{"compound": "beryllium-doped Hf0.5Zr0.5O2, monoclinic P21/c polymorph, 3.12% cation-site substitution, 1.56% of O sites vacant as compensation", "system": "clamped to the polar phase's (111) plane at 0% biaxial strain, in its own lowest orientation, one quasi-random Zr16Hf15BeO63 cell", "method": "HSE06 on r2SCAN+rVV10 geometries", "remark": "not checked against measurements; the monoclinic phase is strongly distorted", "highest occupied energy level vs. that of the ferroelectric Pca2_1 film, aligned on the anions [eV]": -0.08, "conduction band minimum relative to that of the polar Pca21 film (aligned at the anions) [eV]": 0.07}
{"compound": "clean Mo(100) surface after uptake of 5.1 H atoms/nm²", "system": "reaction H(g) → H(surface), 0.79 nm² cell", "method": "r2SCAN+rVV10", "remark": "this method missed its lab check; a rebuilt layer, which a real surface needn't reach; r2SCAN+rVV10's magnetism here may be an artefact", "coverage-averaged reaction energy, 0 → this coverage [eV]": -3.07}